An O atom (bonded to 1 In and 3 Zn; 2.60 Å from the defect) at an O vacancy holding two H (charge +2; as one H on metal and a hydroxyl; the missing O was bonded to 2 In and 2 Zn; nearest metals Zn at 1.8 Å, In at 2.4 Å, In at 2.4 Å, Zn at 2.8 Å and Zn at 3.6 Å) in amorphous indium zinc oxide with an atomic In:Zn ratio of 1:5 was studied in HSE06 on r²SCAN geometries (remark: such values missed their lab check; a learned potential made the glass), where its ¹⁷O quadrupolar coupling constant C_Q equals 2.52 MHz.
An O atom (bonded to 1 In and 2 Zn at 1.91 to 2.07 Å) in amorphous phase of In-Ga-Zn-O with 2:1:2 cation stoichiometry (defect-free, quenched sample 7) was studied in LAK on r²SCAN geometries (remark: such values missed their lab check; a learned potential made the glass), where its ¹⁷O quadrupolar coupling constant C_Q equals 4.67 MHz.
An O atom (bonded to 4 In; 3.15 Å from the defect) at interstitial H (charge -1; as H on metal; nearest metals In at 1.9 Å, In at 1.9 Å, In at 3.1 Å, In at 3.3 Å and Zn at 3.4 Å) in amorphous indium zinc oxide with an atomic In:Zn ratio of 5:1 was studied in HSE06 on r²SCAN geometries (remark: such values missed their lab check; a learned potential made the glass; usually not the lowest form at this charge), where its ¹⁷O quadrupolar coupling constant C_Q equals -2.55 MHz.
An O atom (bonded to 1 In, 1 Ga and 2 Zn at 1.88 to 2.41 Å) in amorphous In-Ga-Zn oxide (In:Ga:Zn = 2:1:3) (defect-free, quenched sample 6) was studied in LAK on r²SCAN geometries (remark: such values missed their lab check; a learned potential made the glass), where its ¹⁷O quadrupolar coupling constant C_Q equals -2.51 MHz.
Within r²SCAN, an O atom (bonded to 1 In and 2 Ga; 3.00 Å from the defect) at interstitial H (charge -1; as H on metal; nearest metals Ga at 1.7 Å, In at 2.1 Å, Ga at 2.5 Å, Ga at 3.1 Å and Ga at 3.4 Å) in amorphous indium gallium oxide with an atomic In:Ga ratio of 1:2 (remark: such values missed their lab check; a learned potential made the glass; usually not the lowest form at this charge) is found to have a ¹⁷O quadrupolar coupling constant C_Q of 4.07 MHz and an EFG tensor asymmetry of 0.45.
Within LAK on r²SCAN geometries, an O atom (bonded to 2 Ga and 1 Zn at 1.86 to 1.93 Å) in amorphous phase of In-Ga-Zn-O with 3:2:1 cation stoichiometry (defect-free, quenched sample 7) (remark: such values missed their lab check; a learned potential made the glass) is found to have a ¹⁷O quadrupolar coupling constant C_Q of 4.57 MHz.
An O atom (neighbours In at 2.08 Å (which has 5 O), In at 2.12 Å (5 O), In at 2.12 Å (6 O); 2.32 Å from the defect) at an O vacancy (charge +2; the missing O was bonded to 3 In and 1 Ga; nearest metals In at 2.4 Å, In at 2.5 Å, In at 2.5 Å, Ga at 2.5 Å and Ga at 3.2 Å) in amorphous phase of In-Ga-Zn-O with 1:4:1 cation stoichiometry was studied in LAK on r²SCAN geometries (remark: such values missed their lab check; a learned potential made the glass; includes a lasting rearrangement of the glass), where its ¹⁷O quadrupolar coupling constant C_Q equals 4.52 MHz and its EFG tensor asymmetry equals 0.64.
Within r²SCAN, an O atom (bonded to 2 In and 2 Ga; to 1 In and 2 Ga without the defect; 2.46 Å from the defect) at interstitial H (charge -1; as a hydroxyl; nearest metals Ga at 2.3 Å, Ga at 2.4 Å, In at 2.6 Å, In at 2.8 Å and Ga at 3.0 Å) in amorphous In-Ga oxide (In:Ga = 2:1) (remark: such values missed their lab check; a learned potential made the glass; it may ionize in a larger cell; metals trap two of the electrons, and in HSE06 such forms are almost never as stable as charge +1; includes a lasting rearrangement of the glass) is found to have a ¹⁷O quadrupolar coupling constant C_Q of 4.08 MHz and an EFG tensor asymmetry of 0.86.
An O atom (neighbours Ga at 1.88 Å (which has 3 O), In at 2.20 Å (6 O), In at 2.20 Å (5 O), In at 2.26 Å (6 O); 3.41 Å from the defect) at an O vacancy holding one H (charge -1; as H on metal; the missing O was bonded to 3 In and 1 Ga; nearest metals Ga at 1.7 Å, In at 1.9 Å, In at 2.4 Å, In at 2.5 Å and In at 3.6 Å) in amorphous In-Ga oxide (In:Ga = 3:1) was studied in LAK on r²SCAN geometries (remark: such values missed their lab check; a learned potential made the glass; it may ionize in a larger cell; metals trap two of the electrons, and in HSE06 such forms are almost never as stable as charge +1), where its ¹⁷O quadrupolar coupling constant C_Q equals -1.60 MHz and its EFG tensor asymmetry equals 0.71.
Within LAK on r²SCAN geometries, an O atom (bonded to 1 In, 1 Ga and 2 Zn; 3.31 Å from the defect) at interstitial H (charge -1; as a hydroxyl; nearest metals Ga at 2.5 Å, In at 2.7 Å, In at 3.0 Å, Ga at 3.1 Å and Zn at 3.1 Å) in amorphous phase of In-Ga-Zn-O with 1:2:1 cation stoichiometry (remark: such values missed their lab check; a learned potential made the glass; it may ionize in a larger cell; metals trap two of the electrons, and in HSE06 such forms are almost never as stable as charge +1) is found to have a ¹⁷O quadrupolar coupling constant C_Q of 0.80 MHz.
Within LAK on r²SCAN geometries, an O atom (bonded to 4 In at 2.06 to 2.37 Å) in In2O3 (amorphous) (defect-free, quenched sample 6) (remark: such values missed their lab check; a learned potential made the glass) is found to have a ¹⁷O quadrupolar coupling constant C_Q of 1.89 MHz.
An O atom (bonded to 1 In, 1 Ga and 1 Zn; 3.86 Å from the defect) at interstitial H (charge -1; as H on metal; nearest metals Zn at 1.6 Å, Ga at 1.7 Å, Ga at 3.2 Å, Ga at 3.5 Å and Zn at 3.6 Å) in amorphous In-Ga-Zn oxide (In:Ga:Zn = 2:3:1) was studied in r²SCAN (remark: such values missed their lab check; a learned potential made the glass; usually not the lowest form at this charge), where its ¹⁷O quadrupolar coupling constant C_Q equals 5.19 MHz and its EFG tensor asymmetry equals 0.57.
Within r²SCAN, an O atom (bonded to 1 In and 2 Ga; 3.19 Å from the defect) at an O vacancy (charge 0; the missing O was bonded to 1 In and 2 Ga; nearest metals Ga at 1.6 Å, Ga at 2.1 Å, In at 2.2 Å, Ga at 3.0 Å and Ga at 3.3 Å) in amorphous indium gallium oxide with an atomic In:Ga ratio of 1:5 (remark: such values missed their lab check; a learned potential made the glass) is found to have a ¹⁷O quadrupolar coupling constant C_Q of 4.24 MHz and an EFG tensor asymmetry of 0.26.
An O atom (bonded to 1 In and 2 Ga; 2.72 Å from the defect) at interstitial H (charge -1; as H on metal; nearest metals Ga at 1.6 Å, In at 2.6 Å, Ga at 2.7 Å, Zn at 2.7 Å and Ga at 2.8 Å) in amorphous phase of In-Ga-Zn-O with 2:1:1 cation stoichiometry was studied in r²SCAN (remark: such values missed their lab check; a learned potential made the glass; usually not the lowest form at this charge), where its ¹⁷O quadrupolar coupling constant C_Q equals -4.86 MHz and its EFG tensor asymmetry equals 0.42.
An O atom (bonded to 2 Ga and 1 Zn; 3.68 Å from the defect) at an O vacancy (charge +2; the missing O was bonded to 3 Ga; nearest metals Ga at 2.1 Å, Ga at 2.1 Å, Ga at 2.6 Å, Ga at 2.8 Å and Zn at 2.9 Å) in amorphous gallium zinc oxide with an atomic Ga:Zn ratio of 2:1 was studied in r²SCAN (remark: such values missed their lab check; a learned potential made the glass), where its ¹⁷O quadrupolar coupling constant C_Q equals -3.53 MHz and its EFG tensor asymmetry equals 0.67.
Within r²SCAN, an O atom (bonded to 3 Ga; 3.61 Å from the defect) at interstitial H (charge +1; as a hydroxyl; nearest metals Ga at 2.5 Å, Ga at 2.5 Å, Ga at 2.7 Å, Ga at 2.9 Å and Ga at 3.1 Å) in Ga2O3 (amorphous) (remark: such values missed their lab check; a learned potential made the glass) is found to have a ¹⁷O quadrupolar coupling constant C_Q of 6.39 MHz and an EFG tensor asymmetry of 0.32.